Simulation summary

## film of orthorhombic Ga(100) on cubic NaI(100)
r2SCAN+rVV10 results
remark: this method failed a lab check: work of separation
work per unit area to separate the interface into two free surfaces: 0.26 J m-2

## film of hexagonal HfB2(0001) on trigonal SrMg2Bi2(0001)
r2SCAN+rVV10 results
remark: this method failed a lab check: work of separation
work per unit area to separate the interface into two free surfaces: 1.95 J m-2

## film of orthorhombic FeAl6(100) on SiC(110) (F-43m)
r2SCAN+rVV10 results
remark: this method failed a lab check: work of separation
work per unit area to separate the interface into two free surfaces: 2.83 J m-2

## Co(0001)/N-ended MoN(11−20) (δ-MoN type) interface
r2SCAN+rVV10 results
remark: this method failed its lab check
reversible work per unit area to separate the interface into two free surfaces: 2.29 J m-2
effective work of adhesion min(W_sep, 2γ_metal): 2.29 J m-2
contact angle θ: 96 degrees

## film of trigonal BaZnO2(01-12) on rhombohedral CuRhO2(01-12)
r2SCAN+rVV10 results
work per unit area to separate the interface into two free surfaces: 1.74 J m-2
closest atomic contact across the interface: 2.04 Å
interface dipole potential: -0.46 eV

## Rh(001)/ZrO2(100) (polar orthorhombic hafnia structure) interface
r2SCAN+rVV10 results
remark: this method failed a lab check: a work of adhesion's change between two substrates
reversible work per unit area to separate the interface into two free surfaces: 1.91 J m-2
effective work of adhesion min(W_sep, 2γ_metal): 1.91 J m-2
contact angle θ: 112 degrees

## film of hexagonal Ti(0001) on rhombohedral As(0001)
r2SCAN+rVV10 results
work per unit area to separate the interface into two free surfaces: 2.86 J m-2
closest atomic contact across the interface: 2.47 Å
contact potential across the interface: 0.39 eV

## film of tetragonal HfO2(100) on cubic ZnTe(110)
r2SCAN+rVV10 results
work per unit area to separate the interface into two free surfaces: 0.71 J m-2
closest atomic contact across the interface: 1.85 Å
interface dipole potential: -1.66 eV

## film of hexagonal C(0001) on cubic CuI(110)
r2SCAN+rVV10 results
remark: this method failed a lab check: work of separation
work per unit area to separate the interface into two free surfaces: 0.22 J m-2

## P21/c As2Se3(010) on Fm-3m RbI(110)
r2SCAN+rVV10 results
work per unit area to separate the interface into two free surfaces: 0.22 J m-2
closest atomic contact across the interface: 3.45 Å
interface dipole potential: 0.26 eV

## P42/nmc HfO2(001) on Pca21 ZrO2(100)
r2SCAN+rVV10 results
work per unit area to separate the interface into two free surfaces: 3.54 J m-2
closest atomic contact across the interface: 2.14 Å
interface dipole potential: 0.40 eV

## film of cubic SnTe(111) on hexagonal Sr3GaN3(0001)
r2SCAN+rVV10 results
work per unit area to separate the interface into two free surfaces: 0.74 J m-2
closest atomic contact across the interface: 2.21 Å
interface dipole potential: 1.59 eV